With rVV10, we obtain for a sheet of ZrTiSe2Te2 in P2/m (2 layers) a mean density of states in a window of roughly ±0.2 eV centred on EF of 0.300 states/eV per atom.
Calculations on the (10-10) facet of Al3As2Sb in P63mc, no. 186 (7.1 Å slab) with GW (G0W0 from r²SCAN) yield a calculated smallest valence-to-conduction band gap at the same k-point of 2.284 eV.